{"compound": "NbSbF10", "space_group": "P-1", "method": "r2SCAN+rVV10 and r2SCAN", "wavenumber of the most intense infrared band [cm^-1]": 689, "intensity of the strongest IR band [km/mol]": 472, "combined IR intensity of all vibrational modes [km/mol]": 2858, "max. polar LO freq. [cm^-1]": 780}
{"compound": "In6TeO12", "space_group": "R-3", "method": "r²SCAN", "wavenumber of the most intense infrared band [cm^-1]": 393, "intensity of the strongest IR band [km/mol]": 2904, "combined IR intensity of all vibrational modes [km/mol]": 12885, "max. polar LO freq. [cm^-1]": 699}
{"compound": "NaBa4B3N6", "space_group": "Im-3m", "method": "r²SCAN", "wavenumber of the most intense infrared band [cm^-1]": 1655, "intensity of the strongest IR band [km/mol]": 6246, "combined IR intensity of all vibrational modes [km/mol]": 11284, "max. polar LO freq. [cm^-1]": 1687}
{"compound": "BaMnF5", "space_group": "P212121", "method": "r2SCAN+U and HSE06", "wavenumber of the most intense infrared band [cm^-1]": 590, "intensity of the strongest IR band [km/mol]": 231, "combined IR intensity of all vibrational modes [km/mol]": 1770, "max. polar LO freq. [cm^-1]": 659}
{"compound": "Pb2O(SeO4)", "space_group": "C2/m", "method": "r²SCAN", "wavenumber of the most intense infrared band [cm^-1]": 829, "intensity of the strongest IR band [km/mol]": 936, "combined IR intensity of all vibrational modes [km/mol]": 5104, "max. polar LO freq. [cm^-1]": 891}
{"compound": "GeRuSe", "space_group": "Pmn21", "method": "r²SCAN", "wavenumber of the most intense infrared band [cm^-1]": 227, "intensity of the strongest IR band [km/mol]": 365, "combined IR intensity of all vibrational modes [km/mol]": 1478, "max. polar LO freq. [cm^-1]": 316}
{"compound": "K2P2S6", "space_group": "Immm", "method": "r2SCAN+rVV10 and r2SCAN", "wavenumber of the most intense infrared band [cm^-1]": 542, "intensity of the strongest IR band [km/mol]": 1166, "combined IR intensity of all vibrational modes [km/mol]": 2952, "max. polar LO freq. [cm^-1]": 698}
{"compound": "Sr2Ag2ZrS5", "space_group": "C2/m", "method": "r²SCAN", "wavenumber of the most intense infrared band [cm^-1]": 141, "intensity of the strongest IR band [km/mol]": 1216, "combined IR intensity of all vibrational modes [km/mol]": 5434, "max. polar LO freq. [cm^-1]": 346}
{"compound": "iridium(III) fluoride (IrF3)", "space_group": "R-3c", "method": "r²SCAN", "wavenumber of the most intense infrared band [cm^-1]": 543, "intensity of the strongest IR band [km/mol]": 575, "combined IR intensity of all vibrational modes [km/mol]": 914, "max. polar LO freq. [cm^-1]": 601}
{"compound": "ZnCo3F8", "space_group": "C222", "method": "r2SCAN+U and HSE06", "wavenumber of the most intense infrared band [cm^-1]": 354, "intensity of the strongest IR band [km/mol]": 740, "combined IR intensity of all vibrational modes [km/mol]": 2465, "max. polar LO freq. [cm^-1]": 512}
{"compound": "Mg2ZnS3", "space_group": "Cc", "method": "r²SCAN", "wavenumber of the most intense infrared band [cm^-1]": 345, "intensity of the strongest IR band [km/mol]": 399, "combined IR intensity of all vibrational modes [km/mol]": 2086, "max. polar LO freq. [cm^-1]": 418}
{"compound": "dysprosium dititanate (Dy2Ti2O7)", "space_group": "Fd-3m", "method": "r²SCAN", "wavenumber of the most intense infrared band [cm^-1]": 164, "intensity of the strongest IR band [km/mol]": 4631, "combined IR intensity of all vibrational modes [km/mol]": 18943, "max. polar LO freq. [cm^-1]": 723}